Calculations on rock salt GaN with Zn on 25% of the cation sites and Ge on 25% of the cation sites (stress-free, one quasi-random Ga24Zn12Ge12N48 cell) with HSE06 on r2SCAN+rVV10 geometries (remark: the same calculation in r2SCAN+rVV10 missed its lab check) yield an energy referenced to the wurtzite polymorph of 825.6 meV per formula unit.

With r2SCAN meta-GGA, we obtain for lithium and tantalum co-doped AlN, rocksalt phase, at 4.17% and 4.17% of the cation sites, respectively (fully relaxed Al44Li2Ta2N48 supercell, one special quasi-random structure) (remark: the same calculation in r2SCAN+rVV10 missed its lab check) an energy referenced to the wurtzite polymorph of 281.6 meV per formula unit.

With DFT (PBEsol), we obtain for GaN, layered hexagonal, buckling suppressed by constraint, cation-site dopants Ca (25%) and Ge (25%) (fully relaxed Ga24Ca12Ge12N48 supercell, one special quasi-random structure) (remark: not checked against measurements) an energy referenced to the wurtzite polymorph of 307.3 meV per formula unit.

With r2SCAN meta-GGA, we obtain for h-BN-like bulk Al0.75Sc0.25N (layers kept flat) with 2.08% cation-site Ca and 2.08% anion-site O substitution (fully relaxed Al35Sc12CaN47O supercell, one special quasi-random structure) (remark: not checked against measurements) an energy referenced to the wurtzite polymorph of 131.3 meV per formula unit.